Simulation summary

* Zr₃Sb₄ in I4/mmm, Sb-site Si (next to 4 Sb and 6 Zr), x_Si = 12.5%: r2SCAN+SOC density of states within about 0.4 eV of the Fermi level 0.486 states/eV per atom
* EuGa in C2/m, (001) surface, 10.5 Å film: HSE06 density of states within about 0.2 eV of the Fermi level 0.498 states/eV per atom, spin polarisation near the Fermi level -10.96 %, largest spin moment on one atom 7.022 μB
* Ti₃Fe₅RuGe₃ in Imm2: PBEsol volume 12.0 Å³ per atom
* AgBi₂Se₃Cl(010) slab in P2₁/m, 10.2-Å-thick slab: PBEsol mean distance to the nearest neighbour 2.647 Å, distance between the film's outermost nuclei 9.381 Å, shortest distance between two atoms 2.488 Å
* Na₅InS₄ in P2₁/m: DD-r2SCANH calculated widest gap near the Fermi level 4.237 eV, calculated gap between filled and empty levels 4.237 eV
* Mn3Co4Pt in P-4m2, Ga substituting for Co (site 3 of 3), 1 in 16: PET-OMat-S (machine-learned potential) substitution energy -0.64 eV
* SnZnSSe, Se-site Br in a sheet, x_Br = 11.1%: r2SCAN height between the outermost atoms 5.975 Å, mean distance from the doped site to its 3 nearest neighbours 2.999 Å, change in area per atom -1.266 %
* AgCoCl₃ in Cmc2₁, nanosheet, 2L: r2SCAN+rVV10 (remark: not the ground state) electron affinity 5.21 eV
* V₈Ga₄BC₃ in R3m: r2SCAN volume 11.9 Å³ per atom
* TiTa₂NbC₄ in P4mm: BEEF-vdW density of states within about 0.2 eV of the Fermi level 0.344 states/eV per atom
* BaAgCuSb₂(100) slab in P4/nmm, 4.7-Å-thick slab: TM work function 3.61 eV
* Sc₄AgZnGa₂ in R3̄m, neutral vacancy on the Sc sublattice (8-fold site), calculated in a cell of 32 atoms: HSE06 density of states within about 0.4 eV of the Fermi level 0.494 states/eV per atom
* Ga₂SeTe₂ in Cc, Se-site P, substituted fraction x = 1/6: PBEsol+D3 (remark: doubtful: it includes the strain energy of another functional's geometry) substitution energy 1.71 eV
* SrS2O6 in R3, sheet, 3 layers: HSE06+D3 (remark: doubtful: the cells may differ in a second way, such as a distortion that only some of them made, so their differences needn't come from the stated change) calculated band gap 7.16 eV
* MgPb₃TeS₂Se in P1: HSE06 calculated band gap 0.88 eV
* Sr₂SiF₈(001) slab in C2/m, 13.1-Å-thick slab: HSE06 mean distance to the nearest neighbour 1.916 Å, distance between the film's outermost nuclei 11.36 Å, shortest distance between two atoms 1.655 Å